{"formula": "OsAl2 (001) [I4/mmm]/BiF3 (010) [Pnma] heterojunction", "xc": "r2SCAN+rVV10 with HSE06 band edges", "band offset VBM(OsAl2) − VBM(BiF3) [eV]": 5.11}